Formula	Symmetry	Case	Functional	Remark	Result
In3AsS3	Cm	(010) surface, 6.1 Å film	r2SCAN+rVV10	-	specific surface energy 0.60 J/m^2
Ca2IrZn6	P-3m1	-	OFR2	-	electronic density of states near the Fermi level (within about 0.4 eV) 0.372 states/eV per atom
(100)-oriented Sc5CO5 surface	C2/m	slab thickness = 9.4 Å	hybrid DFT (HSE06)	-	E_vac − EF 2.07 eV
(110)-oriented Sc5RuAl4 surface	P4/mmm	slab thickness = 9.3 Å	DFT (r2SCAN)	-	specific surface energy 1.55 J/m^2
WVS2Se2	P1	neutral V vacancy (next to 1 S and 5 Se), 24-atom cell, from the pure elements	HSE06+D3(BJ)	doubtful: it includes the strain energy of another functional's geometry	ΔEf 4.73 eV
palladium monotelluride	R3m	neutral Pd vacancy defect (VPd), supercell of 30 atoms	hybrid DFT (HSE06)	-	electronic density of states near the Fermi level (within about 0.4 eV) 0.367 states/eV per atom
Sc3HfZn4	P4/mmm	neutral Sc-on-Hf antisite (ScHf), supercell of 32 atoms	DFT (r2SCAN)	-	electronic density of states near the Fermi level (within about 0.4 eV) 0.718 states/eV per atom
Sc4Ru3Pd	P4/mmm	-	DFT (r2SCAN)	-	electronic density of states near the Fermi level (within about 0.4 eV) 0.533 states/eV per atom
MnCoGe	P63/mmc	(10-10) surface, 13.9 Å film	DFT (LDA)	-	E_vac − EF 4.89 eV
PtAu3	Pmm2	neutral C interstitial, 32-atom cell, Pt-rich	vdW-DF-C09	doubtful: it includes the strain energy of another functional's geometry	ΔEf 2.36 eV
Fe3InPb2	Cmmm	-	DFT (r2SCAN)	-	electronic density of states near the Fermi level (within about 0.4 eV) 0.556 states/eV per atom; spin polarization near the Fermi level -29.25 %; VRH shear modulus G 39.79 GPa; Young's modulus E in the Hill approximation 101.3 GPa; max. atomic spin moment ms 2.795 μB; Poisson's ratio (Voigt–Reuss–Hill average) 0.273
PuGe3	Pm-3m	-	HISS	not the ground state	electronic density of states near the Fermi level (within about 0.2 eV) 0.502 states/eV per atom; spin polarization near the Fermi level 23.73 %; max. atomic spin moment ms 4.670 μB